We ran HSE06-D3(BJ)//r2SCAN+rVV10 on the reaction H2(g) + Cl* → H* + HCl(g) (exchange with a surface group; the molecule's H atom bonds to the surface group's Cl atom, and the rest of the molecule stays on the surface) at a surface Ga atom on otherwise clean GaP(001)-(2×4) with mixed dimers (with H bonded to a neighboring P, cell area 2.36 nm²) (remark: not checked against measurements) and found that its adsorption energy before reaction (negative if bound) is -0.07 eV, its reaction energy (from the separated reactants to the separated products) is 1.09 eV, its reaction energy (from the separated reactants to the adsorbed products, before desorption) is 0.76 eV and its desorption energy of the gaseous product is 0.33 eV.